Simulation summary

## film of trigonal La₂O₃ (0001) on CaZn₂P₂ (0001)
r²SCAN+rVV10 with HSE06 band edges results
band offset VBM(film) − VBM(substrate): -3.07 eV
band offset CBM(film) − CBM(substrate): 0.712 eV

## Ti₂C (100) on a BaZrO₃ (100) substrate
r²SCAN+rVV10 results
remark: this method failed a lab check: work of separation
W_sep: 2.73 J/m²

## KAs (001) on a Ge (100) substrate
r²SCAN+rVV10 results
W_sep: 0.773 J/m²
shortest interfacial contact distance: 2.57 Å
dipole potential step across the interface: -2.97 eV

## RuAl (110)/Rb₂Se₃ (110) Schottky contact
r²SCAN+rVV10 with HSE06 band edges results
remark: this method failed a lab check: a barrier's change between two metals on one substrate
n-type barrier height: 0.901 eV
p-type barrier height: 0.643 eV

## HfN (100) on a FeNi (001) substrate
r²SCAN+rVV10 results
W_sep: 3.35 J/m²
shortest interfacial contact distance: 2.15 Å
junction contact potential: -2.25 eV

## Ti (0001) on a Hf₂S (0001) substrate
r²SCAN+rVV10 results
W_sep: 4.05 J/m²
shortest interfacial contact distance: 2.78 Å
junction contact potential: 0.207 eV

## Sc–Si (110) interface
DFT (r2SCAN) results
interfacial energy per unit area (γ_int): -2.18 J/m²

## Rh–ZnTe (001) interface
r²SCAN with HSE06 band edges results
remark: this method failed a lab check: a barrier's change between two contacts on one III–V crystal; this method failed a lab check: a barrier's change between two nitrides or other such compounds on Si or Ge
n-type barrier height: 1.41 eV
p-type barrier height: 0.553 eV

## hexagonal GaN (112̄0) on a BiGaO₃ (010) substrate, coincidence cell 4
r²SCAN+rVV10 results
W_sep: 0.700 J/m²
shortest interfacial contact distance: 1.96 Å
dipole potential step across the interface: 1.75 eV

## Al₀.₅In₀.₅As/GaSb heterostructure on a (001) In₀.₈₇₅Al₀.₁₂₅As substrate
HSE06 with spin–orbit coupling results
band offset CBM(second layer) − CBM(first layer): 0.356 eV
band offset VBM(first layer) − VBM(second layer): -0.840 eV
calculated bandgap of the first layer: 1.14 eV
calculated bandgap of the second layer: 0.655 eV

## HfFeSb (space group F-43m), partner: sapphire(0001)
a learned potential, on a structure that it relaxed and DFT didn't results
MLIP work of adhesion to sapphire(0001) (MLIP-relaxed, not DFT-relaxed): 2.71 J/m²

## SrF₂ (111) on a LaOF (101) substrate
r²SCAN+rVV10 results
W_sep: 1.24 J/m²
shortest interfacial contact distance: 2.49 Å
dipole potential step across the interface: -0.105 eV

## P-3m1 MgCl2(0001) on Pmn21 Cu2CdSiS4(010)
r²SCAN+rVV10 with HSE06 band edges results
band offset VBM(film) − VBM(substrate): -3.11 eV
band offset CBM(film) − CBM(substrate): 1.53 eV

## P6/mmm ScB2(10-11) on F-43m ZnS(110)
r²SCAN+rVV10 results
remark: this method failed a lab check: work of separation
W_sep: 1.46 J/m²

## SnF₄ (001) on a cubic CsPbBr₃ (110) substrate, coincidence cell 2
r²SCAN+rVV10 results
W_sep: 0.228 J/m²
shortest interfacial contact distance: 2.85 Å
dipole potential step across the interface: 0.938 eV

## P42/mnm SnO2(101) on Cmc21 Si2N2O(100), fit 2
r²SCAN+rVV10 results
shortest interfacial contact distance: 1.69 Å

## P6/mmm FeSn(0001) on P42/mnm TiO2(101), fit 2
r²SCAN+rVV10 results
shortest interfacial contact distance: 2.06 Å
dipole potential step across the interface: 0.134 eV

## film of LaYO₃ (100) on ZnCr₂O₄ (110)
r²SCAN+rVV10 with HSE06 band edges results
band offset VBM(film) − VBM(substrate): -1.41 eV
band offset CBM(film) − CBM(substrate): 0.686 eV

## LaY₂BiTa₂O₁₂ (space group No. 13)
DFT (r2SCAN) results
crystal density: 7.60 g/cm^3
energy above the convex hull of competing phases: 13 meV atom⁻¹
cohesion energy: 6.67 eV per atom

## Ti (101̄0) on a Ba₃In₂O₆ (001) substrate
r²SCAN+rVV10 results
shortest interfacial contact distance: 1.90 Å
dipole potential step across the interface: 0.806 eV

## Tc4N (space group C2/m), (10-1) surface
DFT (r2SCAN) results
work function Φ: 4.8 eV

## CuAl₂ (211)/AlSb (100) Schottky contact, coincidence cell 2
r²SCAN+rVV10 with HSE06 band edges results
remark: this method failed a lab check: a barrier's change between two metals on one substrate
n-type barrier height: 0.905 eV
p-type barrier height: 0.649 eV

## film of CaAgAs (101̄0) on GaSb (111)A
r²SCAN+rVV10 with HSE06 band edges results
band offset VBM(film) − VBM(substrate): 0.255 eV

## YSi–Ge (110) interface
DFT (r2SCAN) results
interfacial energy per unit area (γ_int): -0.809 J/m²

## CsF (100) on a Na₂HgO₂ (001) substrate
r²SCAN+rVV10 results
W_sep: 0.306 J/m²
shortest interfacial contact distance: 2.43 Å
dipole potential step across the interface: -0.335 eV

## P42/mnm RuO2(101) on R-3c GaF3(11-20)
r²SCAN+rVV10 results
shortest interfacial contact distance: 1.92 Å
dipole potential step across the interface: -2.70 eV

## Fm-3m RbCl(110) on P63/mmc BaAgSb(10-12), fit 2
r²SCAN+rVV10 with HSE06 band edges results
band offset VBM(film) − VBM(substrate): -4.78 eV
band offset CBM(film) − CBM(substrate): 1.16 eV

## interface between LaYO₃ and 4H-SiC
r²SCAN with hybrid band edges results
remark: a learned potential made the glass; this method failed a lab check: barrier for electrons
electron injection barrier: -0.0420 eV

## Pnma YScO3(001) on P42/mnm CoF2(100)
r²SCAN+rVV10 with HSE06 band edges results
band offset VBM(film) − VBM(substrate): -0.493 eV
band offset CBM(film) − CBM(substrate): 0.843 eV

## MgO (001)/Nb (110) interface
r²SCAN+rVV10 results
remark: this method failed a lab check: a work of adhesion's change between two substrates
W_sep: 0.830 J/m²
interfacial work of adhesion (bounded above by 2γ of the metal): 0.829 J/m²
Young contact angle θ_Y: 132 °

## Ga₀.₀₆₂₅In₀.₉₃₇₅As/In₀.₂₅Al₀.₇₅As₀.₄₃₇₅Sb₀.₅₆₂₅ heterostructure on a (001) In₀.₆₂₅Al₀.₃₇₅As substrate
HSE06 with spin–orbit coupling results
band offset CBM(second layer) − CBM(first layer): 1.20 eV
band offset VBM(first layer) − VBM(second layer): -0.114 eV
calculated bandgap of the first layer: 0.341 eV
calculated bandgap of the second layer: 1.43 eV

## NaCl (100) on a cubic LaAlO₃ (100) substrate, coincidence cell 2
r²SCAN+rVV10 results
W_sep: 1.07 J/m²
shortest interfacial contact distance: 2.41 Å
dipole potential step across the interface: 0.100 eV